SiGe [P21] was studied in GFN1-xTB (tight binding), where its volume per atom equals 21.3 Å³/atom.
the ordered CoGa₀.₅Al₀.₅(110) surface [P4/mmm, tetragonal] (6.1-Å-thick slab) was studied in SevenNet-l3i5 (machine-learned potential), where its specific surface energy equals 1.58 J m⁻².
Within r²SCAN, a neutral Al antisite on the Ga site in Ga₂AlAs₃ [Cm, monoclinic] (supercell size: 30 atoms, reference: pure elements) is found to have an E_f of -0.34 eV.
Within MACE-MPA-0 (machine-learned potential), Hf2S [P63/mmc] is found to have a volume per atom of 19.6 Å³/atom.